Crystal, Space group, System, Theory, Result
ReMo3S7Te, Pm, "V_S^0 defect (site 2 of 7), 24-atom cell", rVV10, density of states within about 0.4 eV of the Fermi level 0.441 states/eV per atom; spin polarisation near the Fermi level 3.41 %; net spin moment of the cell 0.439 μB; largest spin moment on one atom 0.140 μB
Ta4W5, I4/mmm, -, MACE-MPA-0 (machine-learned potential), elastic constant C44 92.80 GPa; highest zone-centre vibration of the computed cell 178.6 cm⁻¹; Poisson's ratio (Hill average) 0.345; longitudinal speed of sound in a polycrystal 5.046 km/s; transverse speed of sound in a polycrystal 2.454 km/s; elastic Debye temperature 319.7 K